DFT results

Within HSE06, CoRhGe [P4/nmm, tetragonal] is found to have a calculated VBM–CBM gap of 0.00 eV.

Within r2SCAN, RhPt9In2 [P4/mmm, tetragonal] is found to have a plasma energy of 3.91 eV, a root-mean-square Fermi velocity of 3.28 ×10⁵ m/s, a resistivity–mean free path product (ρλ) of 11.9 ×10⁻¹⁶ Ω m², a lowest free-carrier plasma energy of 3.44 eV, a maximum Drude plasma frequency of 4.13 eV and a product of bulk resistivity and mean free path (ρ0λ) along the optimal axis of 11.1 ×10⁻¹⁶ Ω m².

NiCuSi [P63/mmc] was studied in r2SCAN, where its ε″ (interband, 3 eV) equals 11 and its ε″ (interband, 5 eV) equals 8.5.

Within r2SCAN, Sr2PbSnO6 [P21/c, monoclinic] is found to have an E_hull of 8 meV atom⁻¹, an E_coh per atom of 4.87 eV per atom, a mass density of 7.08 g/cm^3 and an E_form (SOC) of -2.172 eV per atom.

LaMgNiIn3 [Pmma, orthorhombic] was studied in r2SCAN, where its ε″ (interband, 0.5 eV) equals 28, its ε″ (interband, 0.75 eV) equals 32, its ε″ (interband, 1 eV) equals 36, its ε″ (interband, 1.25 eV) equals 45, its ε″ (interband, 1.5 eV) equals 47 and its ε″ (interband, 2 eV) equals 27.

Within r²SCAN+rVV10, CeS2I2 [C2/m, monoclinic] is found to have an EFG Vzz (Ce) of 2.07 ×10²¹ V/m², a ηQ(Ce) of 0.80, an EFG Vzz (I) of -12.9 ×10²¹ V/m², a ηQ(I) of 0.66, a magnitude of CQ(I) of 214 MHz and a highest I NQR frequency of 59.9 MHz.

Within r2SCAN, SrF3 [P21/m] is found to have a F–F nearest-neighbor distance of 1.93 Å and a dNN(Sr–F) of 2.44 Å.

Within r²SCAN+rVV10, Hf3VTe8 [R-3m, rhombohedral] is found to have a total magnetic moment per atom of 0.15 Bohr magnetons per atom.